DFT results

DFT-r2SCAN gives substitutional nitrogen (N_O) with additional hydrogen near the a-Al₂O₃/a-InGaZnO₄ heterointerface (2.5 angstroms inside the InGaZnO₄ (amorphous) from interface 1) (remark: one site in one model; one charge is only metastable; the glass itself may hold the carrier; the passivant doesn't stay bonded at the defect; includes a wider rearrangement of the stack; an unsure charge correction; the same calculation in HSE06 missed its lab check) a transition level above valence band of amorphous InGaZnO4 (+5/+4) of 1.91 eV.
r²SCAN+rVV10 gives a C atom (in C4H12HfN2; bonded to 3 H and N; one of 4 alike) of the adsorbed product of the step O-H* + O-Hf(NMe2)3* → (O)2Hf(NMe2)2* + HNMe2 (earlier: Hf(NMe2)4 binds at O-H and loses NMe2 as HNMe2) on non-crystalline HfO₂ carrying 6.7 OH per nm² of surface (surface coverage 0.84 nm⁻²) (remark: one small patch, and a learned potential made the glass; the product may have lower forms) a shortest bond length C-H of 1.09 Å, a longest bond length C-H of 1.10 Å, a bond length C-N of 1.46 Å and a height above the adsorbate-free surface's top heavy atom of -0.4 Å.